Simulation summary

DFT-r2SCAN gives F on N's site in a stack of amorphous HfO2 between TiN(001) electrodes with 5.2 more O per nm² (in the electrode's outer plane at interface 1, at a site bonded to 1 Hf + 5 Ti, 8.6×10¹³ per cm²) (remark: one site in one model; includes another atom's leaving its site) a shortest interatomic distance from the F atom to a bonded neighbor, Ti of 2.23 Å and a Bader charge of the F atom of -0.84 e.

DFT-r2SCAN gives the F_C substitutional defect in the Ti3AlC(001)/m-HfO2(001)/Ti3AlC(001) heterostructure (in the electrode, 2.1 Å from interface 1, coordinated by 6 Ti, 7.5×10¹³ cm⁻²) (remark: one site in one model) a shortest interatomic distance from the F atom to a bonded neighbor, Ti of 2.05 Å and a Bader charge of the F atom of -0.91 e.